DFT results

MgO (Fm3̄m)
functional: r2SCAN+U
net magnetic moment: 0.00 μB/atom

Co₂CrGe Heusler alloy
functional: DFT (PBE)
density: 8.53 g/cm³
energy above competing phases: 1 meV/atom
cohesive energy: 4.58 eV/atom
states at Fermi level: 0.62 per eV per atom

NaIn₅Se₄S₄ (F4̄3m)
functional: r2SCAN+rVV10
formation energy: -0.82 eV/atom

PbNb(BF4)F6 (P1)
functional: r2SCAN+rVV10
volume: 14.3 Å³/atom

Na₄AgBr₅ (R3̄m)
functional: optB86b-vdW
density: 3.87 g/cm³
energy above competing phases: 7 meV/atom

NaBiF4 (P3)
functional: DFT (r2SCAN)
density: 6.50 g/cm³
energy above competing phases: -38 meV/atom
cohesive energy: 3.91 eV/atom

ordered AuI₀.₅Cl₀.₅ (Amm2)
functional: r2SCAN+rVV10
theoretical band gap: 1.69 eV

TlNdTe2 (R-3m)
functional: r2SCAN+rVV10
formation energy: -1.26 eV/atom

FeScSbO₆ (P3̄1c)
functional: DFT (PBE)
net magnetic moment: 0.22 μB/atom

YCo6 (P42/mnm), transition: Curie
functional: PBE force theorem, Monte Carlo
Curie temperature by the force theorem: 1074 K

TiTaO₄ (P2/c)
functional: DFT (r2SCAN)
density: 7.23 g/cm³
energy above competing phases: 8 meV/atom
cohesive energy: 7.14 eV/atom
states at Fermi level: 0.04 per eV per atom

VO (P63/mmc)
functional: DFT (r2SCAN)
theoretical least direct gap: 1.78 eV